Ru(cyclo[CH2CHCHCHCHCH])(CO)3 adsorbed on Ru(10-11)
functional: rev-vdW-DF2
remark: an adsorbate's ring lies on the surface, and has nearly left its metal; some starts fell apart, so it may be short-lived
length of the Ru–H bond in the adsorbed state: 1.91 angstrom

CoF2 (110), reaction Co* + 2 F* + 2 SiCl4(g) → Co vacancy + CoCl2(g) + 2 SiFCl3(g) at a top Co atom (originally bonded to 5 F), 1.25 nm^2 surface supercell
functional: HSE06-D3(BJ)//r²SCAN+rVV10
remark: r2SCAN+rVV10 missed its lab check on which materials etch
total reaction energy per atom removed: 2.21 eV

Al/Mg(0001) (single adatom, B step, triangular microfacet)
functional: r²SCAN+rVV10
remark: this method missed its lab check on barriers; the adatom is metastable, as it's lower once it enters or rearranges the surface
activation energy for adatom hopping on the upper terrace: 0.015 eV
edge-diffusion activation barrier at the lower step edge (hop mechanism): 0.257 eV
downhill hopping barrier across the step, from the upper edge: 0.386 eV
excess energy of the hop-down transition state over the terrace-hop transition state: 0.371 eV
step-descent barrier by exchange, from the upper step edge: 0.003 eV
Ehrlich-Schwoebel (ES) barrier, exchange mechanism, as descent saddle minus terrace saddle: -0.013 eV

single Bi adatom on clean AlN(10-10)
functional: r²SCAN+rVV10
remark: this method missed its lab check on metal adatoms
adsorption energy relative to the free atom (negative = bound): -2.023 eV

bare NiO(100), etch step *OH + *OH → *O + H2O(g) (H2O forming from OH and a neighbouring OH; once the site has reacted with 2 HBr), 1.38 nm² cell
functional: HSE06-D3(BJ)//r²SCAN+rVV10
remark: not checked against measurements; no Hubbard U; the initial surface may have a lower form
energy change of the surface reaction up to the adsorbed products, without desorption: 1.39 eV

reaction Rh(hfac)(CO)2(g) + NH3(g) → Rh(s) + 2 CF3CHO(g) + HCN(g) + 2 CO(g) + 1/2 H2(g), hfac: hexafluoroacetylacetonate
functional: optB88-vdW//rev-vdW-DF2
remark: this method missed its lab check, putting depositions too far uphill
reaction energy (electronic): 4.13 eV
Gibbs free energy change at 200 °C for gaseous reactants and products each at 1 bar: 0.97 eV
Gibbs free energy change at 300 °C for gaseous reactants and products each at 1 bar: 0.40 eV
Gibbs free energy change at 400 °C for gaseous reactants and products each at 1 bar: -0.17 eV

α-Al2O3, yttrium–lanthanum defect pair (Y_Al–La_Al), charge +2, spin 1, about C1 symmetry, nucleus: O with 3 Al at 1.86 to 1.92 Å, 1 O at 2.11 Å and 1 La at 2.24 Å, 2.11 Å from the atom with the most spin
functional: r²SCAN on HSE06 geometries
remark: in a test radical the isotropic part was over 25% off the all-electron value
¹⁷O A_iso: -38.2 MHz
uniaxial hyperfine constant b of the oxygen-17 nucleus (A∥ = a + 2b): -26.5 MHz

O vacancy with added NH near the a-HfO2/a-InGaZn4O7 interface, 0.2 Å from interface 1 on the amorphous HfO2 side
functional: TASK
remark: one site in one model; one charge is only metastable; the glass itself may hold the carrier; the passivant doesn't stay bonded at the defect; the defect moves or rebonds away from this site; a nearby site is lower; a lower state of another sort isn't counted; includes a wider rearrangement of the stack; the same calculation in HSE06 missed its lab check
(+5/+4) charge transition level above the VBM of amorphous InGaZn4O7: 0.06 eV

adsorbed CH2CH2OH on Ir(111) (cyclopentadienyl precoverage 1.9 nm⁻²), cell cross-section 1.61 nm^2
functional: r²SCAN+rVV10//rev-vdW-DF2
remark: the same calculation in rev-vdW-DF2 missed its lab check on clean surfaces; the layer has a lower arrangement that the search missed; the clean surface's cell may differ in width
change in adsorption energy relative to the clean surface (positive = weaker binding): 0.24 eV

Q³ α-cristobalite SiO2(101) surface (4.9 SiOH nm⁻²), band of the symmetric Hf-Cl stretch of Cl bonded to Hf (mixed with the skeletal bend at Hf bonded to three Cl and three O; one mode per cell) at the reacting site after the step Ta-O-H* + HfCl4 → Ta-O-HfCl3* + HCl (earlier: TaCl5 binds at O-H and loses Cl as HCl, then H2O replaces the grafted group's Cl with OH, releasing HCl (four times)), supercell cross-section 1.6 nm²
functional: rev-vdW-DF2
remark: such values missed their lab check in r2SCAN+rVV10; the product may have lower forms; less sure, as it couples to atoms that were held
vibrational frequency in the harmonic approximation: 328 1/cm

gas-phase protolysis Cu(P(CH3)3)(acac) + CH3OH → Cu(P(CH3)3)(CH3O) + Hacac, Hacac: acetylacetone (enol), acac: acetylacetonate
functional: collision-limit rate theory on PW6B95-D3(BJ)//ωB97X-D3(BJ)
remark: the same calculation in ωB97M-V missed its lab check on rates; no saddle was found, and the real rate may be far lower
log10 rate constant (upper bound, cm3 molecule-1 s-1, 100 °C, high-P limit): -19.9
log10 rate constant (upper bound, cm3 molecule-1 s-1, 200 °C, high-P limit): -17.4
log10 rate constant (upper bound, cm3 molecule-1 s-1, 300 °C, high-P limit): -15.8
log10 rate constant (upper bound, cm3 molecule-1 s-1, 400 °C, high-P limit): -14.7

zincblende GaAs (space group F-43m), vacancy–carbon defect pair (Vac_As–C_As), charge +1, spin 1/2, about Cs symmetry, nucleus: C with 4 Ga at 1.98 to 2.08 Å, part of the defect, 6.28 Å from the atom with the most spin
functional: hybrid DFT (HSE06)
remark: this charge is never the stable one
carbon-13 contact hyperfine coupling: 1.20 MHz
dipolar ¹³C hyperfine coupling constant T (A∥ = a_iso + 2T): 0.29 MHz
∫(ρ↑ − ρ↓) dV over the atom's Voronoi cell: 0.001 electrons